hybrid DFT (HSE06) run on Y5Nb2O12 (C2/m) finished: calculated band gap = 1.7 eV
DFT (r2SCAN) run on Ca3PdGa3 (C2/m) finished: average Bader volume per Ca atom = 15.6 Å3, average Bader volume per Pd atom = 26.9 Å3, average Bader volume per Ga atom = 30.8 Å3
r²SCAN+U run on Ca5Pb9MnSi9O33 (P-6) finished: Si 3p electron count per atom (filled states) = 0.9, occupied Si 3p band center relative to the valence band maximum = -4.81 eV, O 2p electron count per atom (filled states) = 5.1, occupied O 2p band center relative to the valence band maximum = -3.29 eV
r²SCAN+rVV10 run on C15H10Br4N2 (P-1) finished: effective mass m_n* for electrons 8° away from the a axis = 15 m0, electron mass 25° off the [01−1] direction = 26 m0
DFT (r2SCAN) run on HfZrRh (P4/nmm) finished: ε′(633 nm) = 3.4, ε″(633 nm) = 28
DFT (r2SCAN) run on YCuW2O8 (P2/c) finished: C11 = 235 GPa, C12 = 70.1 GPa, C13 = 109 GPa, C22 = 114 GPa, C23 = 72.7 GPa, C33 = 205 GPa
r²SCAN+rVV10 run on AcPS (Pnma) finished: average volume per atom = 25 Å^3/atom
DFT (r2SCAN) run on K3BaCu7S6 (C2/m) finished: bulk-to-shear modulus ratio = 1.85, P-wave velocity V_P = 4.14 km s⁻¹, transverse speed of sound = 2.32 km s⁻¹, mean sound velocity v_m = 2.58 km s⁻¹, Debye characteristic temperature = 277 K, minimum lattice thermal conductivity = 0.63 W/(m K)